InP, interstitial hydrogen atom, charge +1, atom: P with 1 H at 1.42 Å and 3 In at 2.58 Å, 1.4 Å from the defect by HSE06 ΔSCF on r²SCAN geometries (remark: such values missed their lab check, which had only other elements; one k-point can split like atoms by about 0.3 eV) -> P 2p BE shift vs. pristine crystal 1.01 eV
4H-SiC, phosphorus atom occupying a silicon lattice site adjacent to a carbon interstitial, 4H polytype, charge -1, on the Si site with 4 C at 1.89 to 1.90 Å, atom: P with 4 C at 1.62 to 1.83 Å, part of the defect by r²SCAN ΔSCF (remark: such values missed their lab check, which had only other elements) -> P 2p BE shift referenced to the phosphorus-on-silicon defect with charge +1 -2.04 eV, initial-state P 2p binding-energy shift with respect to the P_Si defect with charge +1 -1.99 eV, P 2p XPS shift due to final-state effects (referenced to phosphorus substituting for silicon in the +1 charge state) -0.05 eV